## interstitial H in amorphous InGaZnO4 of low density (5.24 g/cm³), Fermi level at the conduction band minimum, against ½H2
DFT-HSE06 results
remark: a learned potential made the glass; not checked against measurements; some of its traps are shallow in r2SCAN, and may ionise in a larger cell
site-to-site standard deviation of the formation energy in charge state -1: 0.43 eV

## isolated Cu adatom on Ir(100)
transition-state theory on RPBE with r²SCAN+rVV10's prefactor results
remark: the same calculation in r2SCAN+rVV10 missed its lab check on barriers
jump rate per path along the easiest diffusion direction at 25 °C: 430 s⁻¹
jump rate per path along the easiest diffusion direction at 100 °C: 42000 s⁻¹
jump rate per path along the easiest diffusion direction at 250 °C: 7.9e+06 s⁻¹
jump rate per path along the easiest diffusion direction at 400 °C: 1.4e+08 s⁻¹